Within rev-vdW-DF2, TlOCl in R-3m is found to have a calculated band gap of the free-standing monolayer of 1.08 eV.
Within rev-vdW-DF2, orthorhombic InOBr in Pmmn, No. 59 is found to have a calculated band gap of the free-standing monolayer of 2.27 eV.
Within r2SCAN+rVV10, trigonal Ta5C2PS2 in P3m1, No. 156 is found to have a calculated band gap of the free-standing monolayer of 0.00 eV.
monoclinic PdRhSe2Br2 in C2/m, No. 12 was studied in r2SCAN+rVV10, where its calculated band gap of the free-standing monolayer equals 0.40 eV.
Within r2SCAN+rVV10, ZnMnNCl in P3m1 is found to have a calculated band gap of the free-standing monolayer of 0.00 eV.
Within r2SCAN+rVV10, Mg2ZnS2Br2 in P3m1 is found to have a calculated band gap of the free-standing monolayer of 1.46 eV.
Within rev-vdW-DF2, hexagonal TbHCl2 in P63/mmc, No. 194 (remark: 4f levels left out) is found to have a calculated band gap of the free-standing monolayer of 4.48 eV.
orthorhombic LiTlO in Pmmn, No. 59 was studied in r2SCAN+rVV10, where its calculated band gap of the free-standing monolayer equals 0.86 eV.
rhombohedral ScI3 in R-3, No. 148 was studied in r2SCAN+rVV10, where its calculated band gap of the free-standing monolayer equals 2.45 eV.
rhombohedral Hf3Sn2Se8 in R-3m, No. 166 was studied in r2SCAN+rVV10, where its calculated band gap of the free-standing monolayer equals 1.27 eV.